Computed values

Q: What does HISS give for a Si vacancy near the interface of SiO2 on Si(111) (7.8 Å into the Si from interface 2, at a site bonded to 4 Si) (remark: one site in one model; shallow levels aren't counted; a nearby site is lower; a lower state of another sort isn't counted)?
A: The preferred charge state for a Fermi level at the Si valence-band edge is 2 e and the charge state of lowest formation energy at the Si conduction band minimum is -2 e.

Q: What does TASK give for a silicon vacancy near the interface of HfO2/SiO2 on the (110) surface of Si (in Si, 6.5 Å from interface 1 (upper Si(110) face in contact with SiO2), site coordinated by 4 Si) (remark: one site in one model; shallow levels aren't counted; a nearby site is lower; a lower state of another sort isn't counted; a broken-symmetry spin state)?
A: The preferred charge state for a Fermi level at the Si valence-band edge is 0.00 e and the charge state of lowest formation energy at the Si conduction band minimum is -2 e.